Simulation summary

Task: estimate the r²SCAN result for a Ga atom (with a share of the trapped electrons; neighbours O at 1.81, 1.86 and 1.88 Å; nearest metal Zn at 2.60 Å; 1.24 Å from the defect) at an O vacancy (charge 0; the missing O was bonded to 2 Ga and 1 Zn; nearest metals Ga at 1.2 Å, Ga at 1.6 Å, Zn at 2.1 Å, Zn at 2.8 Å and Ga at 3.2 Å) in a-Ga-Zn-O (cation ratio Ga:Zn = 1:1) (remark: such values missed their lab check; a learned potential made the glass; the sign means little, as η is near 1).
Answer: ⁷¹Ga quadrupole coupling C_Q (eQV_zz/h) -11.7 MHz and asymmetry parameter η of the electric field gradient tensor 0.93

Task: estimate the LAK on r2SCAN geometries result for a Ga atom (bonded to 5 O; 3.81 Å from the defect) at an O vacancy holding one H (charge -1; as H on metal; the missing O was bonded to 3 Ga; nearest metals Ga at 1.4 Å, Ga at 1.9 Å, Ga at 2.0 Å, Ga at 3.2 Å and Ga at 3.5 Å) in a-In-Ga-O (cation ratio In:Ga = 1:5) (remark: such values missed their lab check; a learned potential made the glass; metals trap two of the electrons, and in HSE06 such forms are almost never as stable as charge +1).
Answer: ⁷¹Ga quadrupole coupling C_Q (eQV_zz/h) 18.6 MHz

Q: What does r²SCAN give for a Ga atom (bonded to 4 O; 3.76 Å from the defect) at interstitial H (charge -1; as a hydroxyl; nearest metals Ga at 2.4 Å, Zn at 2.5 Å, Ga at 2.8 Å, In at 2.8 Å and Zn at 3.0 Å) in amorphous In-Ga-Zn-O (In:Ga:Zn = 1:4:1) (remark: such values missed their lab check; a learned potential made the glass; metals trap two of the electrons, and in HSE06 such forms are almost never as stable as charge +1)?
A: The ⁷¹Ga quadrupole coupling C_Q (eQV_zz/h) is -17.0 MHz and the asymmetry parameter η of the electric field gradient tensor is 0.72.

Q: What does r²SCAN give for a Ga atom (bonded to 5 O at 1.88 to 1.97 Å) in amorphous Ga2O3 (a-Ga2O3) (defect-free quenched configuration #7) (remark: such values missed their lab check; a learned potential made the glass)?
A: The ⁷¹Ga quadrupole coupling C_Q (eQV_zz/h) is 13.3 MHz and the asymmetry parameter η of the electric field gradient tensor is 0.10.

Task: estimate the HSE06 on r2SCAN geometries result for a Ga atom (bonded to 5 O at 1.88 to 2.27 Å) in a-In-Ga-O (cation ratio In:Ga = 1:1) (defect-free quenched configuration #7) (remark: such values missed their lab check; a learned potential made the glass).
Answer: ⁷¹Ga quadrupole coupling C_Q (eQV_zz/h) -17.8 MHz

Task: estimate the HSE06 on r2SCAN geometries result for a Ga atom (bonded to 4 O; 3.86 Å from the defect) at an O vacancy (charge +2; the missing O was bonded to 2 Ga and 1 Zn; nearest metals Zn at 2.2 Å, Ga at 2.9 Å, Ga at 3.4 Å, Ga at 3.4 Å and Zn at 3.4 Å) in a-Ga-Zn-O (cation ratio Ga:Zn = 2:1) (remark: such values missed their lab check; a learned potential made the glass; includes a lasting rearrangement of the glass).
Answer: ⁷¹Ga quadrupole coupling C_Q (eQV_zz/h) -23.4 MHz

Q: What does LAK on r2SCAN geometries give for a Ga atom (neighbours O at 1.85, 1.85, 1.86 and 1.89 Å; nearest metal Ga at 3.21 Å; 2.63 Å from the defect) at interstitial H (charge +1; as a hydroxyl; nearest metals Zn at 2.4 Å, In at 2.5 Å, Zn at 2.5 Å, Ga at 2.6 Å and Zn at 2.7 Å) in amorphous In-Ga-Zn oxide (In:Ga:Zn = 3:2:1) (remark: such values missed their lab check; a learned potential made the glass)?
A: The ⁷¹Ga quadrupole coupling C_Q (eQV_zz/h) is 12.4 MHz and the asymmetry parameter η of the electric field gradient tensor is 0.30.

Q: What does HSE06 on r2SCAN geometries give for a Ga atom (bonded to 4 O at 1.85 to 1.91 Å) in amorphous In-Ga-Zn-O (In:Ga:Zn = 1:3:6) (defect-free quenched configuration #6) (remark: such values missed their lab check; a learned potential made the glass)?
A: The ⁷¹Ga quadrupole coupling C_Q (eQV_zz/h) is 28.6 MHz.

Q: What does HSE06 on r2SCAN geometries give for a Ga atom (bonded to 5 O at 1.83 to 2.15 Å) in amorphous In-Ga-Zn-O (In:Ga:Zn = 1:2:1) (defect-free quenched configuration #7) (remark: such values missed their lab check; a learned potential made the glass)?
A: The ⁷¹Ga quadrupole coupling C_Q (eQV_zz/h) is -22.9 MHz.

Q: What does LAK on r2SCAN geometries give for a Ga atom (bonded to 4 O; 3.99 Å from the defect) at an O vacancy holding one H (charge -1; as H on metal; the missing O was bonded to 1 In and 3 Ga; nearest metals Ga at 1.7 Å, Ga at 1.9 Å, Ga at 2.2 Å, In at 2.5 Å and Ga at 3.4 Å) in a-In-Ga-O (cation ratio In:Ga = 1:2) (remark: such values missed their lab check; a learned potential made the glass; it may ionize in a larger cell; metals trap two of the electrons, and in HSE06 such forms are almost never as stable as charge +1)?
A: The ⁷¹Ga quadrupole coupling C_Q (eQV_zz/h) is -21.9 MHz.

Task: estimate the LAK on r2SCAN geometries result for a Ga atom (bonded to 4 O; 3.14 Å from the defect) at an O vacancy with one H 2.0 Å away (charge -1; as H on metal; the missing O was bonded to 3 Ga; the metals nearest to the vacant site are Ga at 1.2 Å, Ga at 1.5 Å, Ga at 2.9 Å, Ga at 3.3 Å and Ga at 3.5 Å) in a-Ga-Zn-O (cation ratio Ga:Zn = 5:1) (remark: such values missed their lab check; a learned potential made the glass; metals trap two of the electrons; includes a lasting rearrangement of the glass; the sign means little, as η is near 1).
Answer: ⁷¹Ga quadrupole coupling C_Q (eQV_zz/h) 15.8 MHz

Task: estimate the r²SCAN result for a Ga atom (bonded to 4 O; 3.55 Å from the defect) at an O vacancy holding one H (charge -1; as H on metal; the missing O was bonded to 2 In and 1 Ga; nearest metals Ga at 1.5 Å, In at 2.0 Å, In at 2.6 Å, In at 3.2 Å and Ga at 3.2 Å) in a-In-Ga-O (cation ratio In:Ga = 2:1) (remark: such values missed their lab check; a learned potential made the glass; it may ionize in a larger cell; metals trap two of the electrons, and in HSE06 such forms are almost never as stable as charge +1).
Answer: ⁷¹Ga quadrupole coupling C_Q (eQV_zz/h) 16.8 MHz and asymmetry parameter η of the electric field gradient tensor 0.89

Q: What does HSE06 on r2SCAN geometries give for a Ga atom (bonded to 4 O; 3.85 Å from the defect) at an O vacancy with one H 3.9 Å away (charge -1; as H on metal; the missing O was bonded to 2 Ga and 1 Zn; the metals nearest to the vacant site are Zn at 1.2 Å, Ga at 1.8 Å, Ga at 2.2 Å, Zn at 3.1 Å and Zn at 3.6 Å) in amorphous In-Ga-Zn-O (In:Ga:Zn = 1:3:2) (remark: such values missed their lab check; a learned potential made the glass; metals trap two of the electrons, and in HSE06 such forms are almost never as stable as charge +1; includes a lasting rearrangement of the glass)?
A: The ⁷¹Ga quadrupole coupling C_Q (eQV_zz/h) is -23.6 MHz.

Task: estimate the HSE06 on r2SCAN geometries result for a Ga atom (bonded to 5 O; 3.62 Å from the defect) at an O vacancy (charge +2; the missing O was bonded to 2 In, 1 Ga and 1 Zn; nearest metals In at 2.0 Å, Zn at 2.0 Å, In at 2.4 Å, Ga at 2.6 Å and Ga at 3.6 Å) in amorphous In-Ga-Zn-O (In:Ga:Zn = 2:3:1) (remark: such values missed their lab check; a learned potential made the glass).
Answer: ⁷¹Ga quadrupole coupling C_Q (eQV_zz/h) -13.1 MHz

Q: What does LAK on r2SCAN geometries give for a Ga atom (bonded to 4 O; 3.78 Å from the defect) at an O vacancy holding one H (charge +1; as H on metal; the missing O was bonded to 1 Ga and 3 Zn; nearest metals Ga at 1.8 Å, Zn at 2.3 Å, Zn at 2.4 Å, Zn at 2.5 Å and Zn at 3.6 Å) in a-Ga-Zn-O (cation ratio Ga:Zn = 1:2) (remark: such values missed their lab check; a learned potential made the glass)?
A: The ⁷¹Ga quadrupole coupling C_Q (eQV_zz/h) is -17.0 MHz.

Task: estimate the LAK on r2SCAN geometries result for a Ga atom (bonded to 4 O; 3.82 Å from the defect) at an O vacancy holding one H (charge +1; as H on metal; the missing O was bonded to 1 In, 1 Ga and 2 Zn; nearest metals Ga at 1.8 Å, Zn at 2.2 Å, In at 2.5 Å, Zn at 2.9 Å and Ga at 3.2 Å) in amorphous In-Ga-Zn-O (In:Ga:Zn = 1:1:2) (remark: such values missed their lab check; a learned potential made the glass).
Answer: ⁷¹Ga quadrupole coupling C_Q (eQV_zz/h) -11.2 MHz